{"compound": "gas-phase protolysis Hf(N(CH3)2)3Cp + HCOOH → Hf(N(CH3)2)3(HCOO) + CpH", "method": "transition-state theory with Eckart tunneling on r2SCAN-D4//ωB97X-D3(BJ)", "remark": "the same calculation in ωB97M-V missed its lab check on rates; part of the path wasn't followed, so the barrier may be higher", "log10 of the high-pressure-limit rate constant (cm³ molecule⁻¹ s⁻¹) at 100 °C": -18.4, "log10 of the high-pressure-limit rate constant (cm³ molecule⁻¹ s⁻¹) at 200 °C": -17.8, "log10 of the high-pressure-limit rate constant (cm³ molecule⁻¹ s⁻¹) at 300 °C": -17.4, "log10 of the high-pressure-limit rate constant (cm³ molecule⁻¹ s⁻¹) at 400 °C": -17.0}
{"compound": "gas-phase oxidative addition Ru(Me-amd)2(CO) + CH4 → RuH(Me-amd)2(CH3)(CO)", "system": "Me-amd: N,N'-dimethylacetamidinate", "method": "transition-state theory with Eckart tunneling on ωB97M-V//ωB97X-D3(BJ)", "remark": "this method missed its lab check on rates; one step's saddle wasn't found in DFT; may be far slower at low pressure", "log10 of the high-pressure-limit rate constant (cm³ molecule⁻¹ s⁻¹) at 100 °C": -31.2, "log10 of the high-pressure-limit rate constant (cm³ molecule⁻¹ s⁻¹) at 200 °C": -27.4, "log10 of the high-pressure-limit rate constant (cm³ molecule⁻¹ s⁻¹) at 300 °C": -24.9, "log10 of the high-pressure-limit rate constant (cm³ molecule⁻¹ s⁻¹) at 400 °C": -23.1}
{"compound": "gas-phase protolysis Ti(CH3)2Cp2 + N2H4 → Ti(NH2NH)(CH3)Cp2 + CH4", "method": "transition-state theory with Eckart tunneling on PBE0-D3(BJ)//ωB97X-D3(BJ)", "remark": "the same calculation in ωB97M-V missed its lab check on rates", "log10 of the high-pressure-limit rate constant (cm³ molecule⁻¹ s⁻¹) at 100 °C": -28.1, "log10 of the high-pressure-limit rate constant (cm³ molecule⁻¹ s⁻¹) at 200 °C": -25.5, "log10 of the high-pressure-limit rate constant (cm³ molecule⁻¹ s⁻¹) at 300 °C": -23.7, "log10 of the high-pressure-limit rate constant (cm³ molecule⁻¹ s⁻¹) at 400 °C": -22.4}
{"compound": "Ni(tmeda)Cl₂ + NH₂ → Ni(CH₃N(CH₂)CH₂CH₂N(CH₃)CH₃)Cl₂ + NH₃ in the gas phase", "system": "tmeda: tetramethylethylenediamine", "method": "transition-state theory with Eckart tunneling on ωB97M-V//ωB97X-D3(BJ) (ωB97X-V for some structures)", "remark": "not checked against measurements; spin-contaminated", "log10 of the high-pressure-limit rate constant (cm³ molecule⁻¹ s⁻¹) at 100 °C": -21.6, "log10 of the high-pressure-limit rate constant (cm³ molecule⁻¹ s⁻¹) at 200 °C": -20.2, "log10 of the high-pressure-limit rate constant (cm³ molecule⁻¹ s⁻¹) at 300 °C": -19.2, "log10 of the high-pressure-limit rate constant (cm³ molecule⁻¹ s⁻¹) at 400 °C": -18.5}
{"compound": "gas-phase oxidative addition RhCp(CO) + HF → RhHCpF(CO)", "method": "transition-state theory with Eckart tunneling on r2SCAN-D4//ωB97X-D3(BJ)", "remark": "the same calculation in ωB97M-V missed its lab check on rates; may be far slower at low pressure", "log10 of the high-pressure-limit rate constant (cm³ molecule⁻¹ s⁻¹) at 100 °C": -10.8, "log10 of the high-pressure-limit rate constant (cm³ molecule⁻¹ s⁻¹) at 200 °C": -11.3, "log10 of the high-pressure-limit rate constant (cm³ molecule⁻¹ s⁻¹) at 300 °C": -11.6, "log10 of the high-pressure-limit rate constant (cm³ molecule⁻¹ s⁻¹) at 400 °C": -11.8}
{"compound": "gas-phase proton-transfer reaction HfCl₄ + CH₃SH → Hf(CH₃S)Cl₃ + HCl", "method": "transition-state theory with Eckart tunneling on PW6B95-D3(BJ)//ωB97X-D3(BJ)", "remark": "the same calculation in ωB97M-V missed its lab check on rates", "log10 of the high-pressure-limit rate constant (cm³ molecule⁻¹ s⁻¹) at 100 °C": -22.1, "log10 of the high-pressure-limit rate constant (cm³ molecule⁻¹ s⁻¹) at 200 °C": -20.4, "log10 of the high-pressure-limit rate constant (cm³ molecule⁻¹ s⁻¹) at 300 °C": -19.2, "log10 of the high-pressure-limit rate constant (cm³ molecule⁻¹ s⁻¹) at 400 °C": -18.3}
{"compound": "the gas-phase protolysis Si(CH3)(OH)3 + H2O → Si(OH)4 + CH4", "method": "transition-state theory with Eckart tunneling on ωB97M-V//ωB97X-D3(BJ)", "remark": "this method missed its lab check on rates", "log10 of the high-pressure-limit rate constant (cm³ molecule⁻¹ s⁻¹) at 100 °C": -36.8, "log10 of the high-pressure-limit rate constant (cm³ molecule⁻¹ s⁻¹) at 200 °C": -32.3, "log10 of the high-pressure-limit rate constant (cm³ molecule⁻¹ s⁻¹) at 300 °C": -29.3, "log10 of the high-pressure-limit rate constant (cm³ molecule⁻¹ s⁻¹) at 400 °C": -27.2}
{"compound": "the gas-phase protolysis SiH2(N(CH3)2)(NH2) + NH3 → SiH(N(CH3)2)(NH2)2 + H2", "method": "transition-state theory with Eckart tunneling on PBE0-D3(BJ)//ωB97X-D3(BJ)", "remark": "the same calculation in ωB97M-V missed its lab check on rates", "log10 of the high-pressure-limit rate constant (cm³ molecule⁻¹ s⁻¹) at 100 °C": -30.8, "log10 of the high-pressure-limit rate constant (cm³ molecule⁻¹ s⁻¹) at 200 °C": -27.5, "log10 of the high-pressure-limit rate constant (cm³ molecule⁻¹ s⁻¹) at 300 °C": -25.2, "log10 of the high-pressure-limit rate constant (cm³ molecule⁻¹ s⁻¹) at 400 °C": -23.6}
{"compound": "bimolecular oxidative-addition reaction between Pt(PF₃)₃(g) and HI(g) producing PtHI(PF₃)₃(g)", "method": "transition-state theory with Eckart tunneling on PBE0-D3(BJ)//ωB97X-D3(BJ)", "remark": "the same calculation in ωB97M-V missed its lab check on rates; a lower saddle may exist; part of the path wasn't followed, so the barrier may be higher; overstated, as the saddle lies below the reactants; may be far slower at low pressure", "log10 of the high-pressure-limit rate constant (cm³ molecule⁻¹ s⁻¹) at 100 °C": -10.8, "log10 of the high-pressure-limit rate constant (cm³ molecule⁻¹ s⁻¹) at 200 °C": -11.3, "log10 of the high-pressure-limit rate constant (cm³ molecule⁻¹ s⁻¹) at 300 °C": -11.6, "log10 of the high-pressure-limit rate constant (cm³ molecule⁻¹ s⁻¹) at 400 °C": -11.8}
{"compound": "gas-phase proton-transfer reaction SiCl(CH₃)₃ + PH₃ → CH₃SiCl(CH₃)PH₂ + CH₄", "method": "transition-state theory with Eckart tunneling on PW6B95-D3(BJ)//ωB97X-D3(BJ)", "remark": "the same calculation in ωB97M-V missed its lab check on rates", "log10 of the high-pressure-limit rate constant (cm³ molecule⁻¹ s⁻¹) at 100 °C": -50.7, "log10 of the high-pressure-limit rate constant (cm³ molecule⁻¹ s⁻¹) at 200 °C": -42.9, "log10 of the high-pressure-limit rate constant (cm³ molecule⁻¹ s⁻¹) at 300 °C": -37.8, "log10 of the high-pressure-limit rate constant (cm³ molecule⁻¹ s⁻¹) at 400 °C": -34.2}
{"compound": "protolysis CrO₂Cl₂ + (CH₃)₃CNH₂ → CrO₂((CH₃)₃CNH)Cl + HCl (gas phase)", "method": "transition-state theory with Eckart tunneling on PBE0-D3(BJ)//ωB97X-D3(BJ)", "remark": "the same calculation in ωB97M-V missed its lab check on rates", "log10 of the high-pressure-limit rate constant (cm³ molecule⁻¹ s⁻¹) at 100 °C": -19.6, "log10 of the high-pressure-limit rate constant (cm³ molecule⁻¹ s⁻¹) at 200 °C": -18.8, "log10 of the high-pressure-limit rate constant (cm³ molecule⁻¹ s⁻¹) at 300 °C": -18.2, "log10 of the high-pressure-limit rate constant (cm³ molecule⁻¹ s⁻¹) at 400 °C": -17.7}
{"compound": "gas-phase proton-transfer reaction TaI₅ + H₂O₂ → Ta(OOH)I₄ + HI", "method": "transition-state theory with Eckart tunneling on PW6B95-D3(BJ)//ωB97X-D3(BJ)", "remark": "the same calculation in ωB97M-V missed its lab check on rates", "log10 of the high-pressure-limit rate constant (cm³ molecule⁻¹ s⁻¹) at 100 °C": -17.9, "log10 of the high-pressure-limit rate constant (cm³ molecule⁻¹ s⁻¹) at 200 °C": -17.3, "log10 of the high-pressure-limit rate constant (cm³ molecule⁻¹ s⁻¹) at 300 °C": -16.8, "log10 of the high-pressure-limit rate constant (cm³ molecule⁻¹ s⁻¹) at 400 °C": -16.4}